Computed values

PbTi2SnO6 (space group P4/mmm) by r2SCAN+rVV10 → hole mass (harmonic mean over directions) 0.417 m_e